* HgCd2MgO4 in R3m, rhombohedral: PET-OMat-S (machine-learned potential) polycrystalline shear modulus in the Voigt-Reuss-Hill approximation 20.66 GPa, Hill-averaged Young's modulus 57.55 GPa, stiffness matrix element C11 115.7 GPa, stiffness matrix element C12 67.03 GPa, stiffness matrix element C13 70.85 GPa, stiffness matrix element C33 170.1 GPa
* InAl3O6 in Cm: SevenNet-0 (machine-learned potential) polycrystalline shear modulus in the Voigt-Reuss-Hill approximation 67.31 GPa, Hill-averaged Young's modulus 176.3 GPa, Poisson's ratio (Voigt–Reuss–Hill average) 0.310, polycrystalline longitudinal sound velocity 7.402 km s⁻¹, aggregate shear-wave velocity V_S 3.887 km s⁻¹, elastic Debye temperature θ_D 584.2 K